1. α-quartz SiO2(10-10) with 7.6 vicinal silanols per nm², etch step (*O)3Si(OH) + H2O(g) + H2O(g) → (*O)2Si(OH)2 + *OH + H2O(g) (H2O breaking the Si-O back bond, with a second H2O as the proton's relay), 1.31 nm² cell: rev-vdW-DF2//r²SCAN+rVV10 (remark: not checked against measurements; a better way to the gas may need less) desorption energy E_des of the volatile product 0.77 eV
2. GaAlSb2 (space group P-4m2, No. 115), substitutional Cl on the Sb site, atomically ordered alloy, growth limit most favourable to defect formation, chlorine and antimony chemical potentials of -2.45 and -0.41 eV, respectively, measured from the elements: r²SCAN+rVV10 with HSE06 band edges (remark: the defect may not keep this charge in a larger cell; not checked against measurements) defect formation energy of the -3 charge state for EF at the valence band edge 6.68 eV
3. reaction Si(NH2)3(SiH3) + H2O → Si(OH)(NH2)3 + SiH4 in aqueous solution, 1 molar in pure water, molecules treated as undissociated, explicit solvent omitted: ωB97M-V/SMD//B3LYP-D4 (remark: checked against only a few measurements) ΔG_rxn at 25 °C -127.9 kJ/mol, reaction electronic energy -118.9 kJ/mol
4. bare Ge(100) slab with p(2×2) dimer buckling, Cl atom (bonded to Ge of the surface) of reacted SiH3Cl (split into SiH3 (on Ge) and Cl (on Ge)), surface coverage 0.78 nm⁻²: HSE06 ΔSCF on r²SCAN+rVV10 geometries (remark: not checked against measurements; other products may be lower) ΔBE(Cl 2p3/2) vs. Cl bonded to Si in SiH3Cl(g) -3.19 eV
5. gaseous Mn(OH)(acac), name: (acetylacetonato)(hydroxo)manganese: G0W0@ωB97X-D3(BJ)//ωB97X-D3(BJ) (remark: not checked against measurements) ionization energy of occupied level 31, counted from the highest, degenerate levels grouped 16.9 eV, ionization energy of occupied level 32, counted from the highest, degenerate levels grouped 18.0 eV, ionization energy of occupied level 33, counted from the highest, degenerate levels grouped 19.6 eV, ionization energy of occupied level 34, counted from the highest, degenerate levels grouped 22.8 eV, ionization energy of occupied level 35, counted from the highest, degenerate levels grouped 24.1 eV, ionization energy of occupied level 36, counted from the highest, degenerate levels grouped 24.9 eV
6. surface reaction SiH3SiH2SiH2(a) → SiH3SiH2(a) + SiH2(a) on (Sc,Si)-terminated ScSi(010) in the c < a < b axis convention: rev-vdW-DF2 (remark: this method missed its lab check; an adsorbate has partly split) energy barrier for the surface reaction from the adsorbed initial state 0.66 eV
7. aluminum nitride (AlN), complex formed by interstitial N and substitutional Ga on the Al site, charge +1, spin 1, about Cs symmetry, nucleus: Al with 4 N at 1.85 to 1.90 Å, 1.9 Å from the atom with the most spin: HSE06 (remark: the isotropic part lacks core polarization) ²⁷Al principal hyperfine constant Aii (smallest in magnitude) 16.9 MHz, intermediate-magnitude principal value of the ²⁷Al hyperfine tensor 17.1 MHz, largest-magnitude principal component of A(²⁷Al) 29.9 MHz
8. Zn/Mo co-substituted wurtzite GaN with cation-site fractions of 37.5% Zn and 12.5% Mo, zero pressure, one Ga24Zn18Mo6N48 SQS: HSE06 (remark: not checked against measurements; only r2SCAN+rVV10 found the lowest electronic state) ε11^S (static, ⊥ c) 13.45, κ33 (static, fixed strain) 18.03
9. monoclinic ZrO2 (space group P21/c), Ge on Zr's site next to interstitial O, charge +1, spin 1/2, about C1 symmetry, nucleus: O with 4 Zr at 2.14 to 2.28 Å, 2.79 Å from the atom with the most spin: r²SCAN on HSE06 geometries (remark: in a test radical the isotropic part was over 25% off the all-electron value) isotropic hyperfine interaction with the oxygen-17 nucleus -5.70 MHz, ¹⁷O anisotropic HFCC A_aniso (A∥ = A_iso + 2A_aniso) -3.62 MHz
10. zinc-blende ZnS (space group F-43m, No. 216), substitutional Si on the S site: DD-RSH-CAM minimum Si–S interatomic distance in charge state +4 2.24 Å, displacement of Si from the lattice site in charge state +4 2.02 Å, minimum Si–S interatomic distance in charge state +2 2.27 Å, displacement of Si from the lattice site in charge state +2 1.47 Å, minimum Si–Zn interatomic distance in charge state +1 2.57 Å, displacement of Si from the lattice site in charge state +1 0.01 Å
11. a-TeO2, reaction Te-O + NH3 → Te-NH2 + H-O of one molecule with one Te-O bond, single typical site: bond length 2.03 Å, Te under attack with 4 O neighbors, departing O with 2 Te neighbors and a bond angle of 123°: r²SCAN+rVV10 (remark: this method missed its lab check on reaction energies; a learned potential made the glass; other bonds change too; the attacked bond doesn't fully break; the search may have missed a lower form) ΔE_rxn (vs. free molecule + empty glass, negative = favourable) 1.67 eV
12. the reaction Al(CH3)2* + CuCl* → Al(CH3)2Cl* + Cu* on Al/Cu-terminated θ-CuAl2(101): harmonic transition-state theory on r²SCAN+rVV10//rev-vdW-DF2 (remark: the same calculation in rev-vdW-DF2 missed its lab check on barriers; the saddle is only one stage's, and another may be higher; DFT didn't follow the whole path) log₁₀(k1/s⁻¹), forward step, per site with θ = 1 for each adsorbed reactant, T = 200 °C 11.7, log₁₀(k1/s⁻¹), forward step, per site with θ = 1 for each adsorbed reactant, T = 300 °C 11.7, log₁₀(k1/s⁻¹), forward step, per site with θ = 1 for each adsorbed reactant, T = 400 °C 11.6, log₁₀(k_−1/s⁻¹), reverse step, per site with θ = 1 for each reacting adsorbate, T = 300 °C 10.2
13. an adatom of Au on free-standing monolayer BiOCl: dielectric-dependent range-separated hybrid r²SCAN (remark: depends on the cell's size; the same atoms are lower as another defect; one charge is never the lowest in HSE06 (negative U); such values missed their lab check) acceptor level (0/-1) above Ev 2.98 eV, acceptor level (0/-1) below Ec 1.95 eV, Fermi-level position of the 0/-1 charge-state transition, with the vacuum level as zero -5.83 eV
14. interstitial hydrogen close to the interface of m-ZrO2(001) with amorphous SiO2, on the a-SiO2 side, 6.8 Å from interface 2, bonds: 1 O at charge +1, 1 Si at charge -1: HSE06 (remark: one site in one model) spin-only total magnetic moment of the supercell, charge state -1 0.00 μ_B, closest-neighbor bond length of the H atom, to Si, charge state -1 1.494 Å, IAO partial charge on H (charge state -1) -0.23 e
15. [Au(C2H2N3)2]⁻ in aqueous solution, linear, singlet, ligand bound by 2 ring N; ligand, in any protonation state: 1,2,4-triazole: B3LYP-D4/C-PCM with 12 explicit outer waters average distance from gold to the nitrogen donor in the ligand's ring 2.025 Å, number of solute–outer water hydrogen bonds with the solute as donor 0.00, number of H-bonds accepted from outer-shell waters 6
16. amorphous In-Ga-Zn oxide (In:Ga:Zn = 10:1:1), In atom (bonded to 6 O; 3.72 Å from the defect) at interstitial H (charge -1; as H on metal; nearest metals In at 1.7 Å, Zn at 2.2 Å, Ga at 3.0 Å, In at 3.1 Å and In at 3.5 Å): LAK on r²SCAN geometries (remark: such values missed their lab check, which had only other elements; a learned potential made the glass; usually not the lowest form at this charge; includes a lasting rearrangement of the glass) C_Q(¹¹⁵In) 290 MHz
17. m-hafnia, complex formed by an O vacancy and substitutional Nb on the Hf site, charge +2, spin 1/2, on the O site with 3 Hf at a mean 2.08 Å, about C1 symmetry, nucleus: Nb with 6 O at 1.92 to 2.24 Å, part of the defect and with the most spin: HSE06 (remark: transition-metal guests' couplings missed their lab check; much of the isotropic part may be the PAW potential's error; the PAW potential put a test molecule's isotropic part far off; the orbital term is left out, and may be large) isotropic hyperfine parameter a(⁹³Nb) 151 MHz
18. Co substituting for Mo at the (114)[1-10] symmetric tilt grain boundary in C11b MoSi2, substituting for Mo 2.1 Å from the boundary plane, one solute atom per 0.81 nm²: r²SCAN (remark: not checked against measurements) E_seg vs. substitutional solute in bulk MoSi2 (E_seg < 0: segregation favored) -1.24 eV
19. surface reaction CH3C(CH3)O_ads → CH3C(CH2)O_ads + H_ads on single-crystal W(110): optB88-vdW//rev-vdW-DF2 (remark: the same calculation in rev-vdW-DF2 missed its lab check) energy barrier for the surface reaction from the adsorbed initial state 0.57 eV, transition-state energy relative to the gas-phase reactant -1.40 eV
20. clean InP(110), F atom (in F5W; bonded to W; F-W 1.90 Å; one of 4 alike) of the adsorbed product of the step WF6 → WF5* + F*, surface coverage 0.68 nm⁻²: r²SCAN ΔSCF on r²SCAN+rVV10 geometries (remark: not checked against measurements; the product may have lower forms; less sure, as electrons probably drifted into a level that the hole pulls down) ΔBE(F 1s) vs. F bonded to W in WF6(g) -3.13 eV, screening contribution to the F 1s binding energy shift with respect to F bound to W in gaseous WF6 -2.43 eV
21. Si-H bond scission in Si(OSiH3)(SiH3)2-H by HF2⁻ with NH4⁺ in aqueous solution (model of silicon's native oxide), explicit solvation by 3 extra waters, 1 molar etchant in preassociated form, associative channel: B3LYP-D4/C-PCM (remark: this method missed its lab check) ΔG at 25 °C from the lower to the upper of the two points defining the ωB97M-V barrier 82.4 kJ/mol
22. (Si2O)≡As in place of (Si2O)≡Si• near the Al2O3/Si(001) interface, bottom interface Si(001)/Al2O3, no. 2, 0.6 Å on the Si side: HISS (remark: one site in one model; shallow levels aren't counted) q(EF = E_VBM), Si 0.00 e, stable charge q with the Fermi energy at the bottom of the Si conduction band -2 e
23. amorphous In-Ga-Zn oxide (In:Ga:Zn = 1:4:1), Zn atom (bonded to 5 O; 3.50 Å from the defect) at an O vacancy holding two H (charge +2; as one H on metal and a hydroxyl; the missing O was bonded to 1 In, 1 Ga and 1 Zn; nearest metals Ga at 2.1 Å, Zn at 2.2 Å, In at 2.7 Å, Ga at 2.8 Å and Zn at 3.1 Å): r²SCAN (remark: such values missed their lab check; a learned potential made the glass; the sign means little, as η is near 1) ⁶⁷Zn quadrupole coupling constant (C_Q) -12.1 MHz, asymmetry parameter of the nuclear quadrupole interaction 0.94
24. gaseous CoCp(thf), name: (cyclopentadienyl)(tetrahydrofuran)cobalt: B2GP-PLYP-D3(BJ)//ωB97X-D3(BJ) (remark: not checked against measurements; the ion is at best metastable) E(neutral) − E(anion) at the optimised anion geometry (weakly bound fragments) 1.20 eV
25. bare (111) facet of bixbyite-structured In2O3, ligand transfer O* + MoF6 → O-MoF5* + F*, which hands F to a top In atom (originally bonded to 5 O), periodic surface cell, 1.78 nm² in area: RPBE//r²SCAN+rVV10 (remark: not checked against measurements) adsorption energy before reaction (negative if bound) -0.13 eV
26. the reaction SiH3Cl* → SiH2Cl* + H* on Co/Si-terminated CoSi(100) precovered with 2.6 acac per nm², 1.56 nm² cell, acac: acetylacetonate: RPBE//rev-vdW-DF2 (remark: the barrier may be too high, as the path starts above the reactants' lowest state; the clean surface's cell may differ in width) ΔEa,app (covered − clean), with gas-phase reference states 1.30 eV
27. HZO (HfZrO4) (space group Pc, No. 7), complex formed by substitutional W on the Hf site and substitutional Al on the Hf site, polar orthorhombic phase, Hf and Zr in alternate (001) planes, charge +1, atom: O with 1 Al at 2.05 Å, 2 Zr at 2.17 to 2.43 Å and 1 W at 2.19 Å, 2.1 Å from the defect: HSE06 ΔSCF on r²SCAN geometries (remark: such values missed their lab check) O 1s XPS chemical shift vs. the equivalent site in the defect-free crystal -0.03 eV, O 1s core-level shift with respect to the site-averaged pristine bulk value 0.21 eV
28. amorphous La2O3, one He atom, at one cell's lowest site, centred 2.63 Å from the nearest atom of the undisturbed glass, closest contact He to O 2.67 Å, at rest: r²SCAN+rVV10 (remark: a learned potential made the glass; a structure isn't fully relaxed) highest harmonic frequency of the guest (host atoms fixed) 230 1/cm, guest harm. vib. freq. (2nd highest, glass fixed) 200 1/cm, harmonic wavenumber ν̃ of the 3rd highest guest mode in a rigid glass matrix 170 1/cm
29. amorphous In-Ga oxide (In:Ga = 1:1), O atom (bonded to 1 In and 2 Ga; 3.51 Å from the defect) at an O vacancy (charge +2; the missing O was bonded to 2 In and 2 Ga; nearest metals Ga at 2.0 Å, Ga at 2.1 Å, In at 2.4 Å, In at 2.5 Å and Ga at 3.2 Å): LAK on r²SCAN geometries (remark: such values missed their lab check; a learned potential made the glass) nuclear quadrupole coupling constant C_Q of ¹⁷O 3.81 MHz
30. amorphous Ga-Zn oxide (Ga:Zn = 2:1), O atom (bonded to 2 Ga and 1 Zn; 3.97 Å from the defect) at an O vacancy (charge 0; the missing O was bonded to 3 Ga; nearest metals Ga at 1.4 Å, Ga at 1.5 Å, Ga at 2.8 Å, Ga at 3.4 Å and Ga at 3.6 Å): r²SCAN (remark: not checked against measurements; a learned potential made the glass; includes a lasting rearrangement of the glass; with the core hole its sign may differ) O 1s XPS binding energy shift (initial-state approximation) referenced to the mean of all O sites in the defect-free film -0.36 eV, initial-state ΔBE(O 1s) vs. the same atom without the defect -0.15 eV
31. the aqueous cleavage of the Sn-O bond of Sn(OH)F2-OSn(OH)3 (a cluster model of SnO2) by H3PO4, 3 further explicit waters, etchant at 1 mol/L, a path on which the metal first binds the new group: LC-ωPBE-D3(BJ)/SMD//B3LYP-D4 (remark: this method missed its lab check; the change with temperature is unreliable; rough, as its top isn't a saddle; the metal has fewer neighbors than in many solids, so may react far more easily than its film; the metal may hold too few waters; ωB97M-V's barriers on metals are below measured ones; forms with a further bridge, which can be much lower, were left out) log₁₀(k_TST/s⁻¹) per bond (80 °C, [etchant] = 1 M) 5.2, log₁₀(k_TST/s⁻¹) per bond (160 °C, [etchant] = 1 M) 6.6
32. hafnium (Hf) (space group P6_3/mmc, No. 194), Li on a lattice site: r²SCAN (remark: not checked against measurements) solution energy of Li relative to bulk Li 0.90 eV